KRuS3 (R-3m); r2SCAN; elastic constant C44 8.73 GPa; Poisson's ratio (Voigt–Reuss–Hill average) 0.303; polycrystalline longitudinal sound velocity 4.046 km/s; transverse elastic wave velocity in the polycrystal 2.150 km/s; θ_D from elastic constants 251.8 K
rubidium potassium tin iodide (RbK₃Sn₂I₁₂) (P1); r2SCAN; volume per atom 43.2 Å3/atom
SrLaAsS (R3m), (11-20) surface, 4.3 Å film; GW (G₀W₀@PBEsol); computed minimum direct band gap 3.140 eV
Zr₄AuGa intermetallic (P4/mcc), (101) slab, 8.4 Å thick film; PET-OMat-S (machine-learned potential); surface energy σ 1.46 J m-2
sodium actinium telluride (NaAcTe₂) (R3̄m), (112̄0) slab, 9.4 Å thick film; r2SCAN; ionization energy 4.63 eV
ScTi₃In₃ intermetallic (P6₃/m), (101̄1) slab, 7.8 Å thick film; r2SCAN+D3(BJ)-ATM; near-Fermi-level density of states (DOS, window half-width ≈ 0.2 eV) 1.047 states/eV per atom
Sc6ON4 (C2/m); PBEsol; polycrystalline longitudinal sound velocity 9.062 km/s; transverse elastic wave velocity in the polycrystal 5.563 km/s; θ_D from elastic constants 794.5 K
WPt₂ intermetallic (Cmcm), (001) slab, 6.8 Å thick film; HSE06; work function φ 5.33 eV
rubidium potassium cadmium silicide (RbKCdSi) (Amm2); PBEsol+D3; volume per atom 33.0 Å3/atom
magnesium cobalt fluoride (MgCoF₄) (Cmmm), O_F defect (next to 1 Co and 2 Mg), 6.25% O doping, +1% biaxial strain in the (001) plane ({001} in the parent tetragonal cell); HISS (remark: doubtful); computed maximum gap around the Fermi energy 3.520 eV
VIn2AlO6 (R3); HSE06; lattice parameter a 5.200 Å; c-axis lattice parameter 13.70 Å
Sc₂Cu₃Al intermetallic (P6₃/mmc), neutral v_Al defect, 36-site supercell, all Δμ = 0 relative to the elemental phases; MACE-MPA-0 (machine-learned potential); E_form 2.48 eV
SnSb₃Te₆ (Cm), sheet, 2-layer; r2SCAN+D3(BJ); energy of cleavage 0.37 J m-2
akimotoite (MgSiO3) (R-3), Zn substituting for Mg, 1 in 8; HSE06; computed maximum gap around the Fermi energy 7.651 eV; computed energy gap between occupied and unoccupied states 7.651 eV [lab value: undoped MgSiO3 (enstatite, Pbca): band gap 8.8 eV (300 K, normal-incidence specular reflectance)]
RuPtRh4Co2Al8 (P2/m); PET-OMat-S (machine-learned potential) (remark: doubtful: a label or description may not fit the structure that was computed); mixing energy relative to RuRh₂CoAl₄ and PtRh₂CoAl₄ in the R3̄m structure -10.17 meV/atom
Al₄ZrSiO₁₀ (Amm2); MACE-MPA-0 (machine-learned potential) (remark: doubtful: the cell and its end members may not have kept one structure); mixing energy relative to Al₂SiO₅ and Al₂ZrO₅ in the Cmcm structure 20.84 meV/atom
Sc3Hf5N8 (R-3m), neutral Hf-on-Sc antisite, 32-atom cell, from the pure elements; PBEsol; E_form 0.68 eV
Nb₂W₈Mo intermetallic (C2/m), (001) slab, 20.5 Å thick film; PBEsol; work function φ 4.03 eV
MnGa₂S₂Se₂ (P1), neutral v_Se defect (site 1 of 2), 35-site supercell, all Δμ = 0 relative to the elemental phases; PET-OMat-S (machine-learned potential); E_form 2.45 eV
Cu₄Zn₂Ge₂S₄TeSe₃ (P1); r2SCAN; volume per atom 20.7 Å3/atom
calcium lanthanum aluminum silicide (CaLaAl₂Si₂) (P3̄m1), Zr_Ca defect, on 1 of 4 sublattice sites; r2SCAN+D3(BJ); substitutional energy 0.09 eV
magnesium titanium nitride (MgTiN₂) (R3̄m), (101̄0) slab, 3.5 Å thick film; r2SCAN+D3(BJ); computed band-gap energy 0.99 eV
Ag3NbSe2Te2 (Cmm2), Zn substituting for Ag (site 2 of 2), 1 in 12; r2SCAN; lattice parameter a 8.694 Å; lattice parameter b 9.190 Å; c-axis lattice parameter 6.259 Å; mean dopant–neighbour distance over the 4 closest atoms 2.551 Å; change in cell volume per atom -0.403 %
cesium magnesium chloride (Cs₂MgCl₄) (I4/mmm), (001) slab, 8.4 Å thick film; PBEsol; CBM depth below vacuum 0.99 eV